Computed values

Crystal & Symmetry & Case & Theory & Remark & Result \\
\hline
perovskite PrRuO$_{3}$ & - & - & DFT-HSE06 & 4f levels left out & calculated band gap 1.63 eV \\
actinium gallium nitride AcGaN & R$\bar{3}$m & (11$\bar{2}$0) surface & r2SCAN+rVV10 & - & work function 3.00 eV \\
intermetallic Sr$_3$Pd$_2$(107) slab & I4/mmm & - & r2SCAN+rVV10 & - & work function 2.53 eV \\
InSbSe2 & R-3m & - & DFT-HSE06 & - & calculated band gap 0.00 eV \\